First-principles data

Q: What does HSE give for Pd on In's site in zinc-blende InP (F-43m)?
A: The d_min(Pd–P), q = +1 is 2.33 angstrom, the displacement of Pd from the lattice site in charge state +1 is 0.18 angstrom, the d_min(Pd–P), q = 0 is 2.36 angstrom, the displacement of Pd from the lattice site in charge state 0 is 0.08 angstrom, the d_min(Pd–P), q = -1 is 2.37 angstrom and the displacement of Pd from the lattice site in charge state -1 is 0.10 angstrom.